La7B2N9 (space group P3, #143); r²SCANh; cell volume per atom 16 A^3/atom
Cs6AgSbTe (space group P-6, #174); hybrid DFT (HSE06); theoretical energy band gap 1.0 eV